Task: estimate the r2SCAN+rVV10 shifted to the HSE06 gap result for KS4Ta in No. 15.
Answer: refractive index at 589 nm nearly normal to the bc plane 2.78, refractive index along the b axis at 589 nm 2.81 and n at 589 nm along the indicatrix axis 3° from the crystallographic c axis 3.55

Q: What does r2SCAN shifted to the HSE06 gap give for AsRuSb in No. 14?
A: The RI at 589 nm (vibration direction 5° from a) is 4.28, the refractive index along the b axis at 589 nm is 4.60 and the refractive index n for 589 nm light polarised almost normal to the a–b plane is 4.93.

Task: estimate the r2SCAN shifted to the HSE06 gap result for Ag2Cr2Se6Ti in No. 162.
Answer: refractive index at 589 nm (E ⊥ c) 3.97 and refractive index at 589 nm for light polarized along c 3.90

Task: estimate the r2SCAN+rVV10 shifted to the HSE06 gap result for BRbSe3 in No. 14.
Answer: refractive index for 589 nm light polarised parallel to the a-axis 2.16, refractive index along the b axis at 589 nm 2.26 and RI (λ = 589 nm, ⊥ ab plane) 2.67